[r2SCAN] InGaZnO₄ (amorphous, low density, 5.53 g/cm³), In atom (bonded to 6 O; to 4 O without the defect; 2.63 Å from the defect) at interstitial H (charge -1; as a hydroxyl; nearest metals Ga at 2.4 Å, In at 2.6 Å, In at 2.8 Å, Ga at 2.8 Å and In at 2.8 Å) (remark: not checked against measurements; a learned potential made the glass; the structure isn't a minimum in HSE06; metals trap two of the electrons, and in HSE06 such forms are almost never as stable as charge +1; includes a lasting rearrangement of the glass; without the cell's charged background, about 0.2 eV higher per unit of positive charge; with the core hole its sign may differ): ΔE_B(In 1s, initial state) with respect to the pristine-film In average = -0.67 eV, ΔE_B(In 1s, initial state) with respect to the same site in the defect-free cell = -0.41 eV
[HISS] diamond cubic Si (space group Fd-3m), In on Si's site next to a vacancy of Si, net spin 2 μB at charge -1 and 1 μB at charge -2 (remark: it has rearranged away from the named sites; the spin is unsure; such values missed their lab check): reorganization energy in charge state -1, from the optimized geometry of charge state -2 = 0.05 eV, mean number of phonons emitted (Huang–Rhys factor) on relaxing in charge state -1 from the charge -2 geometry = 5.3, effective vibrational quantum ħΩ at charge -1 along the generalized coordinate Q between charge states -1 and -2 = 9 meV, reorganization energy in charge state -2, from the optimized geometry of charge state -1 = 0.08 eV, mean number of phonons emitted (Huang–Rhys factor) on relaxing in charge state -2 from the charge -1 geometry = 6.5, effective vibrational quantum ħΩ at charge -2 along the generalized coordinate Q between charge states -1 and -2 = 12 meV
[rev-vdW-DF2] atomic H adsorbed on Al-terminated θ-CuAl2(001) precovered with 6.8 CH3 per nm², 1.46 nm² of surface per periodic cell (remark: the surface itself rearranges): shortest H–Al bond length between adsorbate and surface = 1.67 Å
[r2SCAN with semicore states] amorphous In-Zn oxide (In:Zn = 1:1), O atom (bonded to 2 In and 2 Zn at 1.91 to 2.18 Å), defect-free, quenched sample 2 (remark: such values missed their lab check; a learned potential made the glass): ¹⁷O quadrupole coupling constant (C_Q) = 1.42 MHz
[LDA on r2SCAN+rVV10 geometries] isolated slab with 8 metal-atom layers built from bulk P21/c HfO₂ in the (1̄01) orientation, 1 substitutional (NH)_O per 35 Å² of each surface (remark: not checked against measurements): surface energy σ (mean of both faces, relative to the crystal and free NH3 and H2O at 0 K) = 2.1 J/m2, E − E_ref (ref.: bulk monoclinic P21/c with isolated NH₃ and H₂O at 0 K) = 574.8 meV per cation, ΔE_rxn of the bare slab with NH₃, evolving H₂O, per O exchanged for NH (negative if exothermic) = 0.889 eV
[r2SCAN-D4//ωB97M-V] gas-phase reaction Ga(acac) + H2O → Ga(OH) + Hacac, acac: acetylacetonato (remark: not checked against measurements; the saddle lies below the separated products; the barrier from the reactants' complex may be much higher): enthalpy of activation at 298 K (one step, relative to separated reactants) = 2.8 kJ mol⁻¹
[rev-vdW-DF2] step in which adsorbed Ru(CH₂CHCHCH₂)(CO)₃ and adsorbed O react to give adsorbed Ru(CH₂CHCHCH)(CO)₃ and adsorbed OH on Ru(0001) (remark: this method missed its lab check; a much lower path may exist): transition-state energy relative to the separately adsorbed reactants = 2.55 eV
[r2SCAN] 3C-GaP, Mg-H pair (Mg(Ga)–Hᵢ), lowest-energy configuration for each charge state (remark: the pair may not be bound; not checked against measurements): relaxation volume for q = -2, E_F at the VBM = 9.5 Å3, relaxation volume for q = -2, E_F at the CBM = 15.7 Å3, min. slope of formation energy vs. (001) biaxial tensile strain across orientational variants of the defect, q = -2, E_F = VBM = -65 meV/%, (dE_f/dε_∥)_max over orientations, (001) biaxial strain, tension positive, q = -2, E_F = E_VBM = -49 meV/%, rate of change of the formation energy with uniaxial-stress tensile strain along [110], q = -2, Fermi energy at the valence band edge, lowest value over orientations = -46 meV/%, formation energy change per unit tensile strain under [110] uniaxial stress, highest value over orientations, q = -2, E_F at the valence band maximum = -3 meV/%
[LC-ωPBE-D3(BJ)/SMD//B3LYP-D4 with no outer waters] reaction [Cd(H₂O)₇]²⁺ + H₂PO₄⁻ ⇌ [Cd(H₂PO₄)(H₂O)₅]⁺ + 2 H₂O in aqueous solution, ligand, in any protonation state: phosphate (remark: the same calculation in ωB97M-V/SMD missed its lab check; the method's mean absolute error on like measurements is 8.8 log units): binding constant expressed as log10 K at 25 °C = 6.3
[r2SCAN+rVV10] adsorbate-free W (110) facet, surface W atom (bonded to 10 W, and to Si of the adsorbate; level with the adsorbate-free surface's top heavy atom) beside reacted SiMe3Cl (split into C3H9Si (on W) and Cl (on W)), surface coverage 0.88 nm⁻² (remark: other products may be lower): smallest bond length d(W–W) = 2.67 Å, longest W–W bond = 3.20 Å, surface–adsorbate W–Si bond length = 2.63 Å
[RPBE] F at the [11̄0] Σ19 (116) symmetric tilt grain boundary in bcc Mo, solute concentration at the boundary of 1 atom/0.61 nm² (remark: only its sign in r2SCAN was checked against measurements): change in ideal work of separation per segregant atom, Rice-Wang thermodynamic model, segregant at its most favourable site on either fracture surface (negative if embrittling) = -2.69 eV
[PBE0-D3(BJ)] gaseous InMe3(NCMe), NCMe: acetonitrile: In-C internuclear separation (center-ligand) = 2.174 Å, In-N internuclear separation (center-ligand) = 2.475 Å, IAO net atomic charge on the central indium atom = 0.94 e, net Bader charge on the In center = 1.30 e
[ωB97M-V//ωB97X-D3(BJ)] gas-phase dissociative electron attachment e⁻ + ZnMe(O2CH) → ZnMe⁻ + O2CH (remark: not checked against measurements): thermodynamic threshold (T = 0 K) = 3.87 eV
[r2SCAN+rVV10] SiO₂(101) surface (α-cristobalite) bearing 4.9 OH/nm² as single silanols, reaction O-Hf(NEtMe)3* + OH → O-Hf(NEtMe)2(NMeCHMe)* + H2O (hydrogen abstraction by a radical; following O-H* + Hf(NEtMe)4 → O-Hf(NEtMe)3* + HNEtMe; the grafted Hf is bonded to one O and one OH of the surface), cell cross-section 1.63 nm² parallel to the surface (remark: not checked against measurements): reaction energy ΔE, separated reactants → separated products = -1.32 eV
[r2SCAN] CaZnPb (space group P6₃/mmc, No. 194): length of lattice vector a = 4.624 Å, c-axis length = 8.485 Å
[r2SCAN ΔSCF on r2SCAN+rVV10 geometries] a-Al₂O₃ functionalized with OH at 7.2 groups/nm², surface O atom (bonded to 3 Al, and to Hf of the adsorbate; 1.7 Å below the adsorbate-free surface's top heavy atom) beside intact adsorbed HfI4, surface coverage 0.90 nm⁻² (remark: its lab check passed, but had no case like this; one small patch, and a learned potential made the glass; the surface is metastable, as it has a lower form; a bond of the surface opens): E_B(O 1s) (adsorbate-free surface E_vac = 0, calibrated to one experimental line) = 535.90 eV, O 1s BE shift from the substrate signal = -0.13 eV, initial-state part of BE(O 1s) − BE(substrate O 1s) = 0.25 eV, final-state term of ΔE_B(O 1s) relative to the substrate peak = -0.38 eV
[TASK] MoPt₂ (space group Immm, No. 71) (remark: not checked against measurements; the lattice has imaginary phonons at 295 K in one or more functionals): S_F, summed over both spins = 36.5 Å⁻², Fermi velocity averaged over the Fermi surface = 6.62 ×10⁵ m/s, electronic density of states at the Fermi energy, N(E_F) = 0.578 states/(eV atom)
[ωB97M-V//ωB97X-D3(BJ)] gas-phase dissociative ionization e⁻ + BH(OMe) → BH + OCH3⁺ (rearranged) + 2 e⁻ (remark: not checked against measurements): thermodynamic threshold (T = 0 K) = 12.17 eV
[harmonic transition-state theory on optB88-vdW//rev-vdW-DF2] the reaction SiH4* → SiH3* + H* on Si-terminated C54-TiSi2(111) precovered with 4.4 CH3CH(CH3)O per nm², 1.36 nm² cell (remark: the same calculation in rev-vdW-DF2 missed its lab check on clean surfaces' barriers; the surface itself rearranges; an adsorbed state may be short-lived; the layer has a lower arrangement that the search missed; counts from the reactant's rearranged layer; the top may be too high, as its layer is in a higher form than the reactant's; the search may have missed a lower arrangement of the layer): lg(k_rev/s⁻¹) at 300 °C, site-normalised, unit coverages = 7.5
[PBEsol] YAu₂ (space group I4/mmm, No. 139), geometry optimized at the r²SCAN level: ρλ along the a axis at constant λ = 16.9 ×10⁻¹⁶ Ω m², c-axis ρ₀λ figure of merit in the constant-mean-free-path approximation = 14.0 ×10⁻¹⁶ Ω m², ρ_0λ from the directionally averaged conductivity in the constant-mean-free-path approximation = 15.8 ×10⁻¹⁶ Ω m²
[LC-ωPBE-D3(BJ)/SMD//B3LYP-D4] the aqueous reaction HCl + Sn(OH)3(OSi(OH)3) → Si(OH)4 + SnCl(OH)3, undissociated molecules at 1 mol/L in pure water, no explicit solvent (remark: checked against only a few measurements): ΔG at 25 °C = -56.2 kJ mol⁻¹
[rev-vdW-DF2] interstitial oxygen just below the iridium (111) surface, O coverage 10.3 atoms/nm² (6 per cell), most weakly bound atom at its most stable subsurface site within 2.15 Å of the surface, the rest staying adsorbed: max. host atom displacement (combined effect of all O in the cell) = 1.06 Å, substrate deformation energy per supercell caused by all its O atoms = 3.91 eV
[rev-vdW-DF2//r2SCAN+rVV10] adatom on Rh(111), reaction Rh* + 2 Hacac(g) → Rh(acac)2(g) + H2(g) at the added Rh atom (originally bonded to 3 Rh), simulation cell with a 1.55 nm² cross-section parallel to the surface (remark: not checked against measurements; its electronic state is in doubt; r2SCAN+rVV10's magnetism here may be an artefact): overall ΔE per removed atom = 0.42 eV
[transition-state theory on rev-vdW-DF2//r2SCAN+rVV10 (no better than guessing on published processes)] clean Co(0001) surface versus an a-SiO₂ surface with 4.1 OH groups per nm², initial uptake of tetrakis(dimethylamido)molybdenum with no inhibitor, precursor partial pressure 10 Pa (remark: this method missed its lab check on sticking probabilities; first steps on ideal surfaces, not a film's selectivity; one patch of a glass that a learned potential made; the slab has a lower form; this approach missed its lab check on selectivity; uptake on Co(0001) may be too high; uptake on SiO2 may be too high): base-10 logarithm of the uptake rate on Co(0001) relative to SiO₂ at 150 °C = 0.0, base-10 logarithm of the uptake rate on Co(0001) relative to SiO₂ at 250 °C = 0.0, base-10 logarithm of the uptake rate on Co(0001) relative to SiO₂ at 350 °C = 0.0